Computed values

a bilayer of α-In2Se3-type In2S3 (fourfold side down) on α-In2Se3-type In2S3 (fourfold side up) midway between AcBbA BcCaB and AcBbA CaAbC stacking (+4% in-plane biaxial strain, sites labeled bottom to top, uppercase for anions and lowercase for cations) was studied in rev-vdW-DF2 (remark: not checked against measurements), where its energy relative to AcBbA BcCaB stacking equals 27.98 meV per unit cell and its interlayer spacing between the facing atomic planes equals 3.044 Å.